First-principles data

Crystal  Case  Method  Remark  Molecular adsorption energy (negative if bound) [eV]
bare TiN(100)  MoCl5 adsorbed on a full inhibitor layer of butylphosphonic acid (bound by BuPO3H2 → PC4H10O3* + ½ H2; 5.6 per nm²), 1.78 nm² cell  optB88-vdW//r²SCAN+rVV10  not checked against measurements; the adsorbed precursor is ionized, so this holds only at about one per cell  -1.21
a-HfO2 with an OH site density of 6.7 sites/nm²  (cyclopentadienyl)tris(dimethylamido)hafnium adsorbed on a full inhibitor layer of butylamine (bound by BuNH2 + OH* → C4H10N* + H2O; 4.2 per nm²), less one molecule per cell,, A = 1.19 nm² per cell  HSE06-D3(BJ)//r²SCAN+rVV10  not checked against measurements; one patch of a glass that a learned potential made  -0.85
a-SiO2 with an OH site density of 4.1 sites/nm²  H2O adsorbed on a full inhibitor layer of benzotriazole (bound by benzotriazole + OH* → C6H4N3* + H2O; 2.1 per nm²), A = 1.45 nm² per cell  rev-vdW-DF2//r²SCAN+rVV10  r2SCAN+rVV10 missed its lab check on layers' densities and losses; one patch of a glass that a learned potential made; the slab has a lower form  -0.64
amorphous Si3N4 with surface densities of 4.3 NH2 and 4.3 NH per nm²  tricarbonyl(2,3-dimethylbutadiene)ruthenium adsorbed on a full inhibitor layer of acetic acid (bound by AcOH + NH2* → C2H3O2* + NH3; 4.3 per nm²), less one molecule per cell,, A = 1.16 nm² per cell  ωB97M-V//r²SCAN+rVV10  not checked against measurements; one patch of a glass that a learned potential made; the slab has a lower form  -0.82
hydroxylated m-ZrO2(-111) with 4.5 × 10¹⁴ bridging OH/cm²  HfCl4 adsorbed on a full inhibitor layer of (dimethylamino)trimethylsilane (bound by SiMe3(NMe2) + H* → SiC3H9* + C2H7N; 3.0 per nm²), A = 1.33 nm² per cell  r²SCAN+rVV10  not checked against measurements  -0.35
clean Ru(0001) surface  tetrakis(dimethylamido)hafnium adsorbed on a full inhibitor layer of butylamine (bound by BuNH2 → C4H10N* + ½ H2; 2.5 per nm²), less one molecule per cell,, A = 1.57 nm² per cell  r²SCAN+rVV10  not checked against measurements  -1.90
clean Cu(111) surface  imidazole adsorbed, A = 0.88 nm² per cell  optB88-vdW//r²SCAN+rVV10  not checked against measurements  -0.88
a-Al2O3 with an OH site density of 7.2 sites/nm²  GeCl4 adsorbed, A = 1.11 nm² per cell  HSE06-D3(BJ)//r²SCAN+rVV10  not checked against measurements; includes a surface proton's move; one patch of a glass that a learned potential made; the slab has a lower form  -1.02